Simulation summary

Compound & Space group & Functional & Mean bond length at the Te site for 4-fold coordination [Å] & Mean bond length at the Se site for 4-fold coordination [Å] \\
\hline
Cd₂Zn₄S₂TeSe₃ & C2, #5 & hybrid DFT (HSE06) & 2.716 & 2.587 \\